Simulation summary

crystal & case & theory & remark & result \\
\hline
a-GaZnO (Ga:Zn = 1:5) & O atom (bonded to 1 Ga and 2 Zn; 2.75 Å from the defect) at an O vacancy holding two H (charge 0; as two H on metals; the missing O was bonded to 1 Ga and 3 Zn; nearest metals Ga at 1.6 Å, Zn at 2.1 Å, Zn at 2.2 Å, Zn at 3.0 Å and Zn at 3.5 Å) & LAK on r2SCAN geometries & such values missed their lab check; a learned potential made the glass; includes a lasting rearrangement of the glass; the sign means little, as η is near 1 & ¹⁷O quadrupole coupling C_Q (eQV_zz/h) 4.36 MHz \\
a-InZnO (In:Zn = 1:5) & O atom (bonded to 4 Zn; 3.29 Å from the defect) at an O vacancy (charge +2; the missing O was bonded to 1 In and 2 Zn; nearest metals In at 2.1 Å, Zn at 2.3 Å, Zn at 2.4 Å, Zn at 3.1 Å and Zn at 3.1 Å) & HSE06 on r2SCAN geometries & such values missed their lab check; a learned potential made the glass & ¹⁷O quadrupole coupling C_Q (eQV_zz/h) 4.22 MHz \\
amorphous In-Ga-Zn oxide (In:Ga:Zn = 2:1:2) & O atom (bonded to 2 In and 2 Zn; 3.14 Å from the defect) at interstitial H (charge -1; as H on metal; nearest metals Zn at 1.7 Å, Zn at 1.7 Å, In at 3.2 Å, In at 3.2 Å and Zn at 3.5 Å) & r2SCAN meta-GGA & such values missed their lab check; a learned potential made the glass; usually not the lowest form at this charge & ¹⁷O quadrupole coupling C_Q (eQV_zz/h) 1.56 MHz; quadrupolar asymmetry 0.80 \\
amorphous Ga-Zn oxide (Ga:Zn = 2:1) & O atom (bonded to 2 Ga and 1 Zn; 2.53 Å from the defect) at an O vacancy (charge +2; the missing O was bonded to 3 Ga; nearest metals Ga at 2.7 Å, Ga at 2.7 Å, Ga at 3.3 Å, Zn at 3.3 Å and Ga at 3.3 Å) & LAK on r2SCAN geometries & such values missed their lab check; a learned potential made the glass & ¹⁷O quadrupole coupling C_Q (eQV_zz/h) 3.67 MHz \\
amorphous multicomponent oxide with In, Ga and Zn cations in a mole ratio of 1:1:2 & O atom (bonded to 1 Ga and 3 Zn; 2.58 Å from the defect) at interstitial H (charge +1; as a hydroxyl; nearest metals Ga at 2.4 Å, Zn at 2.5 Å, Ga at 2.7 Å, Zn at 2.8 Å and In at 2.9 Å) & LAK on r2SCAN geometries & such values missed their lab check; a learned potential made the glass & ¹⁷O quadrupole coupling C_Q (eQV_zz/h) -1.94 MHz \\
a-GaZnO (Ga:Zn = 1:2) & O atom (bonded to 1 Ga and 3 Zn at 1.86 to 2.16 Å) (the higher in coupling of 2 such), quenched sample no. 4, free of defects & HSE06 on r2SCAN geometries & such values missed their lab check; a learned potential made the glass & ¹⁷O quadrupole coupling C_Q (eQV_zz/h) 3.26 MHz \\
amorphous multicomponent oxide with In, Ga and Zn cations in a mole ratio of 5:1:3 & O atom (bonded to 1 In, 1 Ga and 1 Zn at 1.82 to 2.17 Å) (the lower in coupling of 2 such), quenched sample no. 6, free of defects & r2SCAN meta-GGA & such values missed their lab check; a learned potential made the glass & ¹⁷O quadrupole coupling C_Q (eQV_zz/h) 5.42 MHz; quadrupolar asymmetry 0.23 \\
amorphous multicomponent oxide with In, Ga and Zn cations in a mole ratio of 3:1:2 & O atom (bonded to 3 In; 2.47 Å from the defect) at an O vacancy (charge 0; the missing O was bonded to 3 In and 1 Ga; nearest metals In at 1.5 Å, Ga at 1.8 Å, In at 2.3 Å, In at 2.4 Å and Zn at 3.0 Å) & HSE06 on r2SCAN geometries & such values missed their lab check; a learned potential made the glass; it may ionize in a larger cell & ¹⁷O quadrupole coupling C_Q (eQV_zz/h) 4.19 MHz \\